DFT results

formula; symmetry; system; functional; result
cubic Ti3Sn; Pm-3m, No. 221; uniaxially strained by +1% along [111], zero transverse strain; HSEsol; calculated band gap 0.0 eV
monoclinic La3YIn4S12; Pm, No. 6; -; DFT-HSE06; calculated band gap 2.4 eV
ScBiO4; P2/c; -; MACE-MPA-0 (machine-learned potential); formation energy -2.1 eV/atom
orthorhombic Na2AgBi; Cmcm, No. 63; -; DFT-HSE06; calculated band gap 0.8 eV